First-principles data

* Co2B (space group P6222): DFT (r2SCAN) density 8.29 g/cm³, energy above competing phases 9 meV/atom, cohesive energy 5.40 eV/atom, states at Fermi level 0.71 per eV per atom; vs experiment: Co2B (I4/mcm): density = 8100 kg/m³, or 8.1 g/cm³
* AgCs$_{2}$F$_{6}$Tl (space group Fm-3m, No. 225): DFT (r2SCAN) density 5.98 g/cm³, energy above competing phases -25 meV/atom, cohesive energy 3.48 eV/atom
* Mg3Mn2Cr2Se7 (space group C2/m): r2SCAN+rVV10 density 5.06 g/cm³, energy above competing phases 59 meV/atom, cohesive energy 3.82 eV/atom, states at Fermi level 0.32 per eV per atom
* KLi$_{3}$O$_{4}$Pb (space group I4/m, No. 87): DFT (r2SCAN) density 4.79 g/cm³, energy above competing phases 31 meV/atom, cohesive energy 3.83 eV/atom
* Ge$_{2}$O$_{4}$Sr$_{3}$Te$_{3}$ (space group R3m, No. 160): r2SCAN+rVV10 density 5.15 g/cm³, energy above competing phases -13 meV/atom, cohesive energy 4.75 eV/atom
* Ca2Tb3GeSi2 (space group Cmcm): DFT (r2SCAN) density 5.55 g/cm³, energy above competing phases 42 meV/atom, states at Fermi level 0.12 per eV per atom
* Tl2FeCl5 (space group P4/mmm): r2SCAN+U+rVV10 density 4.74 g/cm³
* Al$_{3}$PdRe$_{4}$ (space group P4/mmm, No. 123): DFT-PBE density 13.44 g/cm³, energy above competing phases 18 meV/atom, cohesive energy 6.06 eV/atom, states at Fermi level 0.42 per eV per atom
* BaGa$_{2}$Se$_{6}$Si (space group P1, No. 1): r2SCAN+rVV10 density 4.94 g/cm³, energy above competing phases -11 meV/atom, cohesive energy 3.99 eV/atom; vs experiment: BaGa2Se6Si (trigonal, R3): density = 4.984 g/cm³ (X-ray density)
* S$_{2}$SnTa (space group P6$_{3}$/mmc, No. 194): DFT (r2SCAN) density 7.18 g/cm³, energy above competing phases 2 meV/atom, cohesive energy 5.23 eV/atom, states at Fermi level 0.25 per eV per atom; vs experiment: density = 7.31 g/cm³ (density from cell, neutron powder diffraction)
* Nd2CoAl6 (space group Fm-3m): DFT-PBE density 4.90 g/cm³, energy above competing phases 30 meV/atom, states at Fermi level 0.36 per eV per atom
* Bi$_{2}$S$_{2}$Se (space group R-3m, No. 166): r2SCAN+rVV10 density 6.86 g/cm³, energy above competing phases 42 meV/atom, cohesive energy 3.20 eV/atom
* Te$_{4}$Zr$_{3}$ (space group R-3m, No. 166): r2SCAN+rVV10 density 6.90 g/cm³, energy above competing phases 94 meV/atom, cohesive energy 4.98 eV/atom, states at Fermi level 0.70 per eV per atom
* Li2US3 (space group C2/m): DFT (r2SCAN) density 4.79 g/cm³, energy above competing phases -31 meV/atom, cohesive energy 4.61 eV/atom, states at Fermi level 0.17 per eV per atom
* PdSn (space group Pnma, No. 62): DFT (r2SCAN) density 9.60 g/cm³, energy above competing phases -45 meV/atom, cohesive energy 4.19 eV/atom, states at Fermi level 0.25 per eV per atom
* Fe$_{5}$Ti (space group F-43m, No. 216): DFT-PBE density 7.27 g/cm³, energy above competing phases 23 meV/atom, cohesive energy 5.10 eV/atom, states at Fermi level 0.84 per eV per atom
* elemental tin (Sn) (space group I4$_{1}$/a, No. 88): DFT (r2SCAN) density 6.29 g/cm³, energy above competing phases 101 meV/atom, cohesive energy 3.16 eV/atom, states at Fermi level 0.09 per eV per atom; vs experiment: Sn (phase not stated): cohesive energy = 301 kJ/mol (atomization enthalpy at 0 K); Sn (white (β), I41/amd): density = 7.28 g/cm³ (298 K)
* RaBaI3 (space group Cmc21): r2SCAN+rVV10 density 5.32 g/cm³, cohesive energy 3.50 eV/atom
* CdF$_{6}$MoNa (space group P321, No. 150): r2SCAN+U density 4.45 g/cm³, energy above competing phases 8 meV/atom
* LiS$_{2}$Sc (space group P4/mmm, No. 123): DFT (r2SCAN) density 2.76 g/cm³, energy above competing phases 112 meV/atom, cohesive energy 4.79 eV/atom
* Li2ZrV2O5 (space group C2/c): DFT (r2SCAN) density 4.96 g/cm³, cohesive energy 5.93 eV/atom
* MgTlZr$_{2}$ (space group Fm-3m, No. 225): DFT (r2SCAN) density 7.72 g/cm³, cohesive energy 3.79 eV/atom, states at Fermi level 0.92 per eV per atom
* CaTe$_{4}$ThTl$_{2}$ (space group I-42m, No. 121): r2SCAN+rVV10 density 7.35 g/cm³, energy above competing phases 214 meV/atom, cohesive energy 3.87 eV/atom
* B$_{6}$EuW$_{2}$ (space group Immm, No. 71): DFT-PBE density 10.19 g/cm³, energy above competing phases 21 meV/atom, cohesive energy 6.66 eV/atom, states at Fermi level 0.36 per eV per atom
* RbBaNb2S6 (space group P-3m1): DFT (r2SCAN) density 4.03 g/cm³, cohesive energy 4.86 eV/atom
* B$_{6}$O$_{9}$Te$_{2}$Zr (space group P321, No. 150): r2SCAN+rVV10 density 3.64 g/cm³, energy above competing phases 82 meV/atom, cohesive energy 6.40 eV/atom
* type-d potassium trifluorocuprate(II): DFT-PBE density 3.73 g/cm³, energy above competing phases -33 meV/atom, cohesive energy 3.67 eV/atom
* BPaRh$_{3}$ (space group Pm-3m, No. 221): DFT (r2SCAN) density 12.23 g/cm³, cohesive energy 6.51 eV/atom, states at Fermi level 1.168 per eV per atom
* triclinic iron vanadium molybdenum oxide (FeVMoO₇) (space group P-1): r2SCAN+U density 3.63 g/cm³
* Ge$_{2}$LaLi (space group Pnma, No. 62): DFT-PBE density 5.55 g/cm³, energy above competing phases -56 meV/atom, cohesive energy 4.03 eV/atom, states at Fermi level 0.30 per eV per atom
* GdBi2O4F (space group R-3m): DFT (r2SCAN) density 8.95 g/cm³, energy above competing phases 9 meV/atom, cohesive energy 4.94 eV/atom
* Eu$_{2}$GaGe$_{3}$ (space group P-3m1, No. 164): DFT (r2SCAN) density 6.98 g/cm³, energy above competing phases 1 meV/atom, cohesive energy 3.80 eV/atom, states at Fermi level 0.42 per eV per atom